{"formula": "HNMe2 adsorbed on fluorinated rutile TiO2(110), with 5.2 terminal F and 5.2 bridging F per nm²", "case": "coverage 0.87 per nm², intact", "xc": "r²SCAN+rVV10", "remark": "not checked against measurements; depends on the slab's thickness; the surface is metastable, as it has a lower form", "Ead (negative values indicate attraction to the surface) [eV]": -0.90}
{"formula": "monoclinic (P21/c) Hf0.5Zr0.5O2 with Be on 3.12% of the cation sites and compensating vacancies on 1.56% of the O sites", "case": "clamped to the polar phase's (111) plane at +2% biaxial strain, in its own lowest orientation, one quasi-random Zr16Hf15BeO63 cell", "xc": "PBEsol", "remark": "not checked against measurements", "short lattice constant of the pseudocubic cell [Å]": 4.945, "second-longest pseudocubic lattice parameter [Å]": 5.112, "longest edge of the pseudocubic cell [Å]": 5.313}
{"formula": "O-vacancy defect near the interface of an amorphous SiO2 film on amorphous InGaZnO4", "case": "2.2 Å into the amorphous InGaZnO4 from interface 1, at a site bonded to 1 Ga + 1 In + 1 Zn", "xc": "HSE06", "remark": "one site in one model", "net spin magnetic moment in charge state +2 [μB]": 0.00, "shortest Zn-In distance across the vacancy in charge state +2 [Å]": 3.42}
{"formula": "diamond cubic Si", "sg": "Fd-3m", "case": "Fe on Si's site, charge -1, spin 5/2, about Td symmetry, nucleus: Si with 3 Si at 2.34 Å and 1 Fe at 2.39 Å, 2.39 Å from the atom with the most spin, mean of 4 alike", "xc": "DD-PBE0 on HSE06 geometries", "remark": "the isotropic part lacks core polarization", "Si-29 contact hyperfine constant [MHz]": -6.96, "²⁹Si anisotropic HFCC A_aniso (A∥ = A_iso + 2A_aniso) [MHz]": -3.05}
{"formula": "a-Al2O3 with an OH site density of 7.2 sites/nm²", "case": "reaction O-H* + Mo(MeCp)(CO)2(NO) → O-Mo(CO)2(NO)* + MeCpH (Mo(MeCp)(CO)2(NO) = dicarbonyl(methylcyclopentadienyl)(nitrosyl)molybdenum) at a full inhibitor layer of bis(dimethylamino)dimethylsilane (bound by SiMe2(NMe2)2 + H* → SiC4H12N* + C2H7N; 1.8 per nm²), 1.11 nm² cell, gas at 10 Pa", "xc": "transition-state theory on HSE06-D3(BJ)//r²SCAN+rVV10", "remark": "not checked against measurements; an unconfirmed saddle; one patch of a glass that a learned potential made; the slab has a lower form; with estimated vibrations", "log10 of the rate constant from the adsorbed state in s⁻¹ at 250 °C": -10.2}
{"formula": "S at the Σ3(112)[1-10] symmetric tilt GB in fcc Rh", "case": "interstitial, 1.41 solute atoms per nm²", "xc": "r2SCAN", "closest S-Rh approach [Å]": 2.18, "Bader charge on the sulfur solute [e]": -0.33, "normal expansion relative to the clean grain boundary [Å]": 0.15}
{"formula": "beta-trisilicon tetranitride", "case": "Fe_i, net spin 3 μB at charge +1 and 2 μB at charge 0", "xc": "HISS", "remark": "this method missed its lab check", "(+1/0) thermodynamic transition level above the valence band edge [eV]": 5.52, "(+1/0) thermodynamic transition level below the conduction band edge [eV]": 1.11}
{"formula": "MoO2I2 + NH3 → Mo(NH2O)(OH)I2 (addition, gas phase)", "xc": "ωB97M-V//ωB97X-D3(BJ)", "remark": "not checked against measurements; part of the path wasn't followed, so the barrier may be higher", "TS enthalpy at 298 K vs. separated reactants (triplet path, step 1 of 2) [kJ/mol]": 256.7}
{"formula": "SiF3CH3/NbSi2(10-12) (Si-terminated)", "xc": "r²SCAN+rVV10//rev-vdW-DF2", "remark": "the same calculation in rev-vdW-DF2 missed its lab check on binding energies", "harmonic Gibbs free energy of adsorption at 10 Pa and 200 °C [eV]": 0.80, "harmonic Gibbs free energy of adsorption at 10 Pa and 300 °C [eV]": 1.02, "harmonic Gibbs free energy of adsorption at 10 Pa and 400 °C [eV]": 1.23}
{"formula": "short-circuited TiN(111)/Al0.67Sc0.33N(0001)/TiN(111) capacitor with a wurtzite film and Ti-terminated electrodes", "case": "8 cation planes thick, ordered alloy with zigzag chains of the rarer cation, rock-salt TiN strained to fit the film, abrupt single-domain model, planes counted from the interface that the polarization points away from", "xc": "r²SCAN+rVV10", "remark": "not checked against measurements; the electrode is strained by up to 5.6%", "g(EF) for cation layer 1 [per eV per cation]": 0.060, "g(EF) for cation layer 2 [per eV per cation]": 0.0073, "g(EF) for cation layer 3 [per eV per cation]": 0.00078, "g(EF) for cation layer 4 [per eV per cation]": 0.00011, "g(EF) for cation layer 5 [per eV per cation]": 0.00020, "g(EF) for cation layer 6 [per eV per cation]": 0.00096}
{"formula": "short-circuited Mo(110)/Pca2_1-Hf0.5Zr0.5O2(001)/Mo(110) heterostructure", "case": "8 cation planes thick, ordered alloy, bcc Mo strained to fit the film, abrupt single-domain model, polarization counted from cubic fluorite, with 1 O removed for each outermost cation at its top interface, polarized away from the top interface", "xc": "RPBE on r²SCAN+rVV10 geometries", "remark": "not checked against measurements; includes any change in the interface's reconstruction", "uncorrected oxygen removal energy at the stoichiometric interface with respect to O2 at 0 K [eV per O removed]": 3.70}
{"formula": "diffusion of the Ir self-interstitial in bulk IrAl", "xc": "RPBE", "remark": "the same calculation in r2SCAN missed its lab check", "diffusion barrier [eV]": 0.57}